{"compound": "amorphous indium gallium zinc oxide with an atomic ratio of In:Ga:Zn = 2:3:1", "system": "O atom (bonded to 3 In and 1 Zn; 3.20 Å from the defect) at an O vacancy with one H 2.5 Å away (charge -1; as H on metal; the missing O was bonded to 2 In, 1 Ga and 1 Zn; the metals nearest to the vacant site are In at 1.6 Å, Ga at 1.7 Å, Zn at 2.3 Å, In at 2.6 Å and In at 3.5 Å)", "method": "LAK on r2SCAN geometries", "remark": "such values missed their lab check; a learned potential made the glass; metals trap two of the electrons, and in HSE06 such forms are almost never as stable as charge +1", "¹⁷O C_Q [MHz]": 2.57}
{"compound": "indium gallium oxide (amorphous, 1 In per 2 Ga)", "system": "O atom (bonded to 1 In and 2 Ga; 3.58 Å from the defect) at interstitial H (charge +1; as a hydroxyl; nearest metals Ga at 2.4 Å, Ga at 2.5 Å, In at 2.6 Å, Ga at 2.9 Å and In at 3.3 Å)", "method": "LAK on r2SCAN geometries", "remark": "such values missed their lab check; a learned potential made the glass; includes a lasting rearrangement of the glass", "¹⁷O C_Q [MHz]": 4.56}
{"compound": "indium zinc oxide (amorphous, 5 In per 1 Zn)", "system": "O atom (bonded to 3 In; 3.33 Å from the defect) at interstitial H (charge -1; as a hydroxyl; nearest metals Zn at 2.3 Å, Zn at 2.6 Å, In at 2.7 Å, In at 2.7 Å and In at 3.0 Å)", "method": "r2SCAN", "remark": "such values missed their lab check; a learned potential made the glass; it may ionize in a larger cell; metals trap two of the electrons, and in HSE06 such forms are almost never as stable as charge +1; includes a lasting rearrangement of the glass", "¹⁷O C_Q [MHz]": 3.56, "η (EFG)": 0.65}
{"compound": "gallium zinc oxide (amorphous, 1 Ga per 1 Zn)", "system": "O atom (bonded to 1 Ga and 2 Zn; 2.92 Å from the defect) at interstitial H (charge +1; as a hydroxyl; nearest metals Zn at 2.4 Å, Zn at 2.5 Å, Zn at 2.5 Å, Ga at 3.0 Å and Zn at 3.0 Å)", "method": "HSE06 on r2SCAN geometries", "remark": "such values missed their lab check; a learned potential made the glass", "¹⁷O C_Q [MHz]": 5.17}
{"compound": "indium gallium oxide (amorphous, 2 In per 1 Ga)", "system": "O atom (bonded to 4 In; 2.59 Å from the defect) at an O vacancy holding two H (charge 0; as two H on metals; the missing O was bonded to 4 In; nearest metals In at 2.2 Å, In at 2.2 Å, In at 2.3 Å, In at 2.4 Å and Ga at 3.7 Å)", "method": "LAK on r2SCAN geometries", "remark": "such values missed their lab check; a learned potential made the glass", "¹⁷O C_Q [MHz]": 2.07}
{"compound": "amorphous indium gallium zinc oxide with an atomic ratio of In:Ga:Zn = 2:1:2", "system": "O atom (bonded to 4 In at 2.05 to 2.20 Å), defect-free, quenched sample 7", "method": "r2SCAN", "remark": "such values missed their lab check; a learned potential made the glass", "¹⁷O C_Q [MHz]": -2.33, "η (EFG)": 0.24}
{"compound": "amorphous In-Ga-Zn oxide (In:Ga:Zn = 3:2:1)", "system": "O atom (bonded to 3 In and 1 Ga at 1.85 to 2.41 Å), defect-free, quenched sample 4", "method": "r2SCAN", "remark": "such values missed their lab check; a learned potential made the glass", "¹⁷O C_Q [MHz]": 2.53, "η (EFG)": 0.56}
{"compound": "amorphous In-Ga-Zn oxide (In:Ga:Zn = 5:1:6)", "system": "O atom (bonded to 2 In and 2 Zn; 3.89 Å from the defect) at an O vacancy with one H 3.3 Å away (charge -1; as H on metal; the missing O was bonded to 2 In and 2 Zn; the metals nearest to the vacant site are In at 1.6 Å, Zn at 1.8 Å, Zn at 2.0 Å, Zn at 2.3 Å and Zn at 3.6 Å)", "method": "r2SCAN", "remark": "such values missed their lab check; a learned potential made the glass; it may ionize in a larger cell; metals trap two of the electrons, and in HSE06 such forms are almost never as stable as charge +1", "¹⁷O C_Q [MHz]": -2.05, "η (EFG)": 0.46}
{"compound": "amorphous In-Ga oxide (In:Ga = 1:5)", "system": "O atom (bonded to 3 Ga; 2.78 Å from the defect) at an O vacancy with two H 4.2 and 7.2 Å away (charge +2; as one H on metal and a hydroxyl; the missing O was bonded to 3 Ga; the metals nearest to the vacant site are Ga at 1.9 Å, Ga at 2.2 Å, Ga at 2.3 Å, Ga at 3.0 Å and Ga at 3.0 Å)", "method": "r2SCAN", "remark": "such values missed their lab check; a learned potential made the glass", "¹⁷O C_Q [MHz]": 6.89, "η (EFG)": 0.23}
{"compound": "amorphous indium gallium zinc oxide with an atomic ratio of In:Ga:Zn = 1:3:6", "system": "O atom (bonded to 1 In and 2 Zn at 1.93 to 2.00 Å), defect-free, quenched sample 8", "method": "r2SCAN", "remark": "such values missed their lab check; a learned potential made the glass", "¹⁷O C_Q [MHz]": 4.97, "η (EFG)": 0.81}
{"compound": "gallium zinc oxide (amorphous, 1 Ga per 2 Zn)", "system": "O atom (bonded to 1 Ga and 2 Zn; 2.79 Å from the defect) at an O vacancy holding one H (charge -1; as H on metal; the missing O was bonded to 1 Ga and 2 Zn; nearest metals Zn at 1.5 Å, Ga at 1.6 Å, Zn at 1.9 Å, Ga at 3.2 Å and Zn at 3.2 Å)", "method": "HSE06 on r2SCAN geometries", "remark": "such values missed their lab check; a learned potential made the glass; metals trap two of the electrons, and in HSE06 such forms are almost never as stable as charge +1; the sign means little, as η is near 1", "¹⁷O C_Q [MHz]": 4.31}
{"compound": "gallium zinc oxide (amorphous, 5 Ga per 1 Zn)", "system": "O atom (bonded to 3 Ga; 3.07 Å from the defect) at an O vacancy with one H 3.9 Å away (charge -1; as H on metal; the missing O was bonded to 2 Ga and 2 Zn; the metals nearest to the vacant site are Ga at 1.4 Å, Ga at 1.7 Å, Ga at 2.1 Å, Ga at 3.0 Å and Ga at 3.6 Å)", "method": "r2SCAN", "remark": "such values missed their lab check; a learned potential made the glass; metals trap two of the electrons", "¹⁷O C_Q [MHz]": -5.81, "η (EFG)": 0.88}
{"compound": "amorphous indium gallium zinc oxide with an atomic ratio of In:Ga:Zn = 4:1:1", "system": "O atom (bonded to 4 In; 3.66 Å from the defect) at an O vacancy holding one H (charge -1; as H on metal; the missing O was bonded to 4 In; nearest metals In at 1.9 Å, In at 1.9 Å, In at 2.2 Å, In at 2.7 Å and In at 3.9 Å)", "method": "LAK on r2SCAN geometries", "remark": "such values missed their lab check; a learned potential made the glass; it may ionize in a larger cell; metals trap two of the electrons, and in HSE06 such forms are almost never as stable as charge +1; the sign means little, as η is near 1", "¹⁷O C_Q [MHz]": -1.62}
{"compound": "gallium zinc oxide (amorphous, 1 Ga per 5 Zn)", "system": "O atom (bonded to 4 Zn; 2.97 Å from the defect) at an O vacancy holding one H (charge +1; as H on metal; the missing O was bonded to 1 Ga and 3 Zn; nearest metals Zn at 1.9 Å, Ga at 2.0 Å, Zn at 2.0 Å, Zn at 2.4 Å and Zn at 3.1 Å)", "method": "r2SCAN", "remark": "such values missed their lab check; a learned potential made the glass; the sign means little, as η is near 1", "¹⁷O C_Q [MHz]": 1.43, "η (EFG)": 0.91}
{"compound": "amorphous indium gallium zinc oxide with an atomic ratio of In:Ga:Zn = 1:2:1", "system": "O atom (bonded to 1 In and 2 Ga; 3.17 Å from the defect) at interstitial H (charge -1; as a hydroxyl; nearest metals Zn at 2.2 Å, Ga at 2.2 Å, In at 2.7 Å, Zn at 2.8 Å and Ga at 3.1 Å)", "method": "HSE06 on r2SCAN geometries", "remark": "such values missed their lab check; a learned potential made the glass; metals trap two of the electrons, and in HSE06 such forms are almost never as stable as charge +1", "¹⁷O C_Q [MHz]": 6.09}
{"compound": "indium zinc oxide (amorphous, 2 In per 1 Zn)", "system": "O atom (bonded to 3 In and 1 Zn; 3.23 Å from the defect) at an O vacancy (charge +2; the missing O was bonded to 2 In and 1 Zn; nearest metals In at 2.4 Å, Zn at 2.6 Å, In at 2.8 Å, In at 3.0 Å and In at 3.1 Å)", "method": "LAK on r2SCAN geometries", "remark": "such values missed their lab check; a learned potential made the glass", "¹⁷O C_Q [MHz]": 1.92}